First-principles data

AlCr5Se8 (F-43m) / r2SCAN / bulk modulus: 77 GPa
Sr4Zn3Ga (Pmm2, orthorhombic) / r2SCAN / bulk modulus: 28 GPa
Bi4MgTe7 (P-3m1, trigonal) / r2SCAN+rVV10 / bulk modulus: 31 GPa
ZrTaC (Pmmn, orthorhombic) / r2SCAN / bulk modulus: 175 GPa
Cu3TaTe2S2 (Cmm2) / r2SCAN / bulk modulus: 39 GPa
Tb3Ga5O12 (Ia-3d, cubic) / r2SCAN / bulk modulus: 179 GPa
AgMg3S4 (Pm-3m, cubic) / r2SCAN / bulk modulus: 83 GPa
Sc5SeS4 (Immm) / r2SCAN / bulk modulus: 102 GPa
MgRuCuSn (F-43m, cubic) / r2SCAN / bulk modulus: 134 GPa
InSbS3 (Pnma, orthorhombic) / r2SCAN+rVV10 / bulk modulus: 36 GPa
Hg2ZnS3 (Cmc21, orthorhombic) / r2SCAN / bulk modulus: 64 GPa
SnTeSe4 (C2/m, monoclinic) / r2SCAN+rVV10 / bulk modulus: 31 GPa
La4RuPd2 (C2/m, monoclinic) / r2SCAN / bulk modulus: 50 GPa
pyrite-type osmium disulfide / r2SCAN / bulk modulus: 208 GPa
TiNb3C2P2 (P3m1, trigonal) / r2SCAN / bulk modulus: 224 GPa
mercury (Cmmm, orthorhombic) / r2SCAN / bulk modulus: 30 GPa; vs experiment: Hg (solid, R-3m): bulk modulus = 38.2 GPa (isothermal)